Simulation summary

We ran r2SCAN on Si_O in cubic scandia (Ia-3) and found that its Si site-projected magnetic moment inside the PAW augmentation sphere, defect charge +3 is 0.02 μ_B and its Si site-projected magnetic moment inside the PAW augmentation sphere, defect charge -1 is 0.06 μ_B.